DFT results

Calculations on Zr-substituted HfO₂ (monoclinic, P21/c) with a Zr cation fraction of 50% (stress-free, one quasi-random Hf16Zr16O64 cell) with r²SCAN+rVV10 yield a mean Born effective charge of Zr of 5.25 e, a mean Born effective charge of Hf of 5.19 e and a mean Born effective charge of O of -2.61 e.
With ωB97M-V//ωB97X-D3(BJ), we obtain for gaseous S(O)H (name: hydridooxosulfur) a O 2p share of the extra electron's orbital in the relaxed anion of 49 %, a S 3p share of the extra electron's orbital in the relaxed anion of 46 %, a share of the extra electron's orbital in the relaxed anion that lies outside the free atoms' occupied shells of 5 % and a root-mean-square radius of the extra electron's orbital in the relaxed anion of 1.6 Å.
With DD-r²SCAN, we obtain for Zn on Hf's site in HfSiO4 (I41/amd) (in its lowest form at each charge) (remark: not checked against measurements) a lowest principal value of the elastic dipole (positive if it expands the crystal) (charge 0) of -3.9 eV, a middle principal value of the elastic dipole (positive if it expands the crystal) (charge 0) of 4.9 eV and a highest principal value of the elastic dipole (positive if it expands the crystal) (charge 0) of 10.8 eV.
With r²SCAN on r²SCAN+rVV10 geometries, we obtain for a Zr atom (in C4H13N2Zr; bonded to H and 2 N, and to 2 O of the surface) of the adsorbed product of the step O-Zr(NMe2)3* → O-ZrH(NMe2)2* + MeN=CH2 (earlier: Zr(NMe2)4 binds at O-H and loses NMe2 as HNMe2) on (101) face of alpha-cristobalite SiO₂ carrying 4.9 hydroxyls per square nanometre as single silanols (coverage 0.61 per nm²) (remark: the product may have lower forms) a Bader charge of Zr (ground state) of 2.35 e, a Bader charge of Zr (with the core hole, counting its charge) of 2.27 e and an adsorbate's gain of Bader electrons with the core hole (which overstates the charge transfer) of 0.24.
With RPBE//r²SCAN+rVV10, we obtain for the reaction IMe → C5H7N2* + H* (by C-H scission; IMe = 1,3-dimethylimidazol-2-ylidene) on bare Cu(111) surface (0.88 nm² cell) (remark: not checked against measurements) a reaction energy (from the separated reactants to the adsorbed products) of 0.25 eV.
Calculations on an O atom (bonded to 1 Ga and 3 Zn at 1.97 to 2.03 Å) in amorphous InGaZnO₄ generated with a cooling rate of 270 K/ps (defect-free, quenched sample 4) with LAK on r²SCAN geometries (remark: such values missed their lab check; a learned potential made the glass) yield a quadrupole coupling C_Q of ¹⁷O of -1.96 MHz.
With HSE06 + Boltzmann transport with a constant relaxation time, we obtain for Li₂Ni₁₂P₇ (#174) (r2SCAN structure) (remark: the same calculation in r2SCAN missed its lab check on Hall coefficients for a constant mean free path; a component's sign depends on the scattering that is assumed; so anisotropic that a polycrystal's value can lie far from the mean) an ordinary weak-field Hall coefficient at 295 K (negative if electron-like) (field along a) of 5.40 ×10⁻¹⁰ m³/C, an ordinary weak-field Hall coefficient at 295 K (negative if electron-like) (field along c) of -1.87 ×10⁻¹⁰ m³/C and an ordinary weak-field Hall coefficient at 295 K (negative if electron-like) (averaged over directions) of 2.97 ×10⁻¹⁰ m³/C.
Calculations on the aluminum–vacancy complex (Al_Si–Vac_C) in 4H-carborundum (#186) (4H polytype, charge 0, spin 1/2, on the hexagonal site of C and the quasi-cubic site of Si, about Cs symmetry, nucleus: Si with 4 C at 1.88 to 1.89 Å, 3.04 Å from the atom with the most spin, mean of 2 alike) with r²SCAN on HSE06 geometries (remark: the isotropic part lacks core polarization) yield an isotropic ²⁹Si hyperfine coupling a of -23.1 MHz and an axial ²⁹Si hyperfine coupling b (A∥ = a + 2b) of -1.95 MHz.
Calculations on a full inhibitor layer of aniline (bound by aniline + OH* → C6H6N* + H2O) on amorphous TiO2 with 4.1 OH per nm² (1.46 nm² cell, 2.7 molecules per nm²) with r²SCAN+rVV10 (remark: one patch of a glass that a learned potential made; the full layer is unfavourable at 200 °C and 100 Pa) yield a diameter of the widest opening once the most weakly held molecule is removed of 6.5 Å, a fraction of the surface covered by the molecules' van der Waals spheres of 0.73, a diameter of the widest opening of 3.9 Å and a mean height of the molecules' top atoms above the surface of 3.8 Å.
Calculations on a 5-layer stack of BN in Ab Bc Cb Bc Ca stacking (sites lettered from the bottom, anions in capitals) with r²SCAN+rVV10 yield a lattice constant (fixed at the lone layer's) of 2.498 Å.
Calculations on an O atom (bonded to 1 Si at 1.60 Å and 1 Zr at 2.01 Å with an angle of 147°; 1.3 Å into the amorphous SiO2 from the interface) in a stack of m-ZrO₂(001)/a-SiO₂ heterostructure with r²SCAN ΔSCF on HSE06 geometries (remark: atoms' shifts narrowly missed their lab check; one small model of the interface; includes this model's interface dipole) yield a core-level O 1s binding-energy shift (relative to the mean line inside the monoclinic ZrO2) of 0.15 eV.
With r2SCAN meta-GGA, we obtain for interstitial C in TiSi (Pnma) (another low site, C next to 4 Ti and 2 Si, 1.78 Å from the nearest ideal Ti site) a shortest C-Ti distance of 1.98 Å and a shortest C-Si distance of 2.03 Å.
Calculations on Mo(CO)6 adsorbed on a full inhibitor layer of (dimethylamino)trimethylsilane (bound by SiMe3(NMe2) + H* → SiC3H9* + C2H7N; 2.7 per nm²) on non-crystalline Al₂O₃ with 7.2 surface OH groups per square nanometer (1.11 nm² cell) with r²SCAN+rVV10 (remark: one patch of a glass that a learned potential made; the slab has a lower form) yield a shortest distance from the molecule's O to the surface's H of 2.19 Å, a height of the precursor's Mo above the undisturbed layer's top heavy atom of 1.5 Å and a net Bader charge of the adsorbed molecule of -0.03 e.
With B2GP-PLYP-D3(BJ)//ωB97X-D3(BJ), we obtain for the reaction Zr(SiH₃)₄(g) + e⁻ → Zr(SiH₃)₃(g) + SiH₃⁻(g) (remark: not checked against measurements) a thermochemical threshold energy at 0 K of 1.14 eV.
With optB88-vdW//rev-vdW-DF2, we obtain for SiHOCH(CH₃)₂* → SiOCH(CH₃)₂* + H* on the Si-terminated C54-TiSi₂(111) surface (remark: not checked against measurements) a reaction energy (each species adsorbed separately) of 0.21 eV.
Calculations on a single Mo adatom on Ta(110) with Pb in a quarter of its top layer with transition-state theory on r²SCAN+rVV10 (remark: not checked against measurements; the adatom is metastable, as it's lower once it enters or rearranges the surface; the added element's arrangement is assumed; the prefactor is assumed, and may be tenfold off) yield a rate per path of exchange with a surface atom (25 °C) of 18 s⁻¹, a rate per path of exchange with a surface atom (100 °C) of 3300 s⁻¹, a rate per path of exchange with a surface atom (250 °C) of 1.3e+06 s⁻¹ and a rate per path of exchange with a surface atom (400 °C) of 3.5e+07 s⁻¹.